Calculated properties

| compound | space group | case | functional | remark | result | lab value |
|---|---|---|---|---|---|---|
| monoclinic Ag2Zn8Ga | C2/m | (100) surface, 20.1 Å slab | HSE12 | doubtful | DOS near E_F (about ±0.2 eV) 0.220 states/eV per atom | - |
| half-Heusler ScRhTe | - | Pd replacing Rh (Pd_Rh), 1/8 substitution | r²SCAN | - | substitution energy 1.11 eV | - |
| tetragonal MgNi2O4 | I41/amd | Ca replacing Mg (Ca_Mg), 1/4 substitution | r2SCAN+rVV10 | - | substitution energy 0.01 eV | - |
| wurtzite lithium bromide | - | (10-10) surface, 10.7 Å slab | PBEsol+D3 | - | theoretical energy gap 4.93 eV | bulk LiBr (rock salt, Fm-3m): band gap = 7.6 eV (mostly low-temperature values) |
| tetragonal MgLaSn2 | I-42m | Y replacing La (Y_La) (12-fold site), 1/8 substitution | N12 | - | DOS near E_F (about ±0.4 eV) 0.389 states/eV per atom | - |
| monoclinic Ti2Mo3 | C2/m | (100) surface, 6.3 Å slab | r2SCAN+rVV10 | doubtful: it includes the strain energy of another functional's geometry | specific surface energy 2.76 J/m2 | - |
| La4Sc | - | (110) film, about 8 Å thick ({100} on the underlying cubic axes), with Lu for the outermost La | HSE06 | - | DOS near E_F (about ±0.2 eV) 1.512 states/eV per atom | - |
| monoclinic Li3RuO4 | P2/c | F replacing O (F_O) (next to 5 Li and 1 Ru), 1/16 substitution | PBEsol | - | theoretical HOMO-LUMO gap 0.124 eV | - |
| tetragonal Au4Cu4Ge | I4/mmm | Cd replacing Au (Cd_Au), 1/12 substitution | HSE06 | - | substitution energy -0.02 eV | - |
| tetragonal Y3Rh2In | P4/mmm | (110) surface, 4.8 Å slab | r²SCAN | - | average nearest-neighbor distance 2.826 Å; film thickness measured between the outermost atomic centers 2.573 Å; minimum interatomic distance 2.734 Å | - |
| Cu2CdGeSSe3 | Cm | (010) surface, 4.0 Å film | r2SCAN+D3(BJ) | - | E_vac − E_VBM 5.78 eV | - |
| rhombohedral In2Sb2S3Te3 | R3m | Zn replacing In (Zn_In) (next to 6 S), 25% Zn-doped | HSE06+D3(BJ) | - | theoretical HOMO-LUMO gap 0.000 eV | - |